Simulation summary

Task: estimate the r2SCAN meta-GGA result for Mg2IrAl3 (space group P63/mmc).
Answer: reflectance (450 nm) 57 %, reflectance (550 nm) 51 %, reflectance (633 nm) 47 % and reflectance (650 nm) 48 %